Calculated properties

Calculations on tetragonal Zn₅SeTe₄ (I4̄, no. 82) with r2SCAN yield a ΔH_f of -0.6 eV/atom.
With PET-OMat-S+D3(BJ) (machine-learned potential), we obtain for orthorhombic CSe₂ (Cmce, no. 64) (remark: doubtful: it relaxed to a cell whose proportions differ from the given one's by over 8%) a total-energy difference E − E_P42/mnm of -11.90 meV per atom.